Simulation summary

r2SCAN run on Mo2S2SeTe (space group Cm) (remark: doubtful: it includes the strain energy of another functional's geometry) finished: enthalpy of formation = -0.75 eV atom⁻¹
r2SCAN-L run on Y5ScP2As3Sb (space group Cm) (remark: doubtful: it includes the strain energy of another functional's geometry) finished: enthalpy of formation = -1.60 eV atom⁻¹
PBEsol run on intermetallic MnFeCo3Ni3 (space group C2/m) finished: enthalpy of formation = -0.01 eV atom⁻¹
HSE06 run on intermetallic Y2Ag (space group P-62m) (remark: doubtful: it includes the strain energy of another functional's geometry) finished: enthalpy of formation = -0.20 eV atom⁻¹
HSE06 run on SrAu2SiSe4 (space group I222) finished: enthalpy of formation = -0.80 eV atom⁻¹
PET-MAD-S 1.6 (machine-learned potential) run on intermetallic Cu15In4 (space group P4/mmm) finished: enthalpy of formation = 0.08 eV atom⁻¹
PET-OMat-S+D3(BJ) (machine-learned potential) run on AlGaS2I2 (space group Pc) finished: enthalpy of formation = -0.91 eV atom⁻¹
LDA run on Pt3Cu2 (space group P-3m1) (remark: doubtful: it includes the strain energy of another functional's geometry) finished: enthalpy of formation = -0.09 eV atom⁻¹
PBEsol run on intermetallic AuAg2Sn (space group I-4m2) finished: enthalpy of formation = -0.07 eV atom⁻¹
PBEsol run on intermetallic LaPt4Ni (space group P6/mmm) finished: enthalpy of formation = -0.69 eV atom⁻¹
LAK run on manganese rhodium gold antimonide Mn4Rh3AuSb4 (space group P-43m) finished: enthalpy of formation = -0.42 eV atom⁻¹
PET-MAD-S 1.6 (machine-learned potential) run on Sc5GeTe5 (space group C2/m) finished: enthalpy of formation = -1.36 eV atom⁻¹